Simulation summary

With a collision-limit estimate on r2SCAN-D4//PBE0-D3(BJ) with Lindemann falloff, we obtain for the gas-phase reaction NH3 → NH2 + H (remark: not checked against measurements) an upper-limit log10 k (k in s⁻¹) at 300 °C with 100 Pa of N2 as bath gas of -28.1.
Calculations on the gas-phase reaction CH3CH(CH3)NCHCHNH → CH3CHCH3 + NHCHCHN with a collision-limit estimate on ωB97M(2)//PBE0-D3(BJ) with Lindemann falloff (remark: not checked against measurements) yield an upper-limit log10 k (k in s⁻¹) at 300 °C with 100 Pa of N2 as bath gas of -9.7.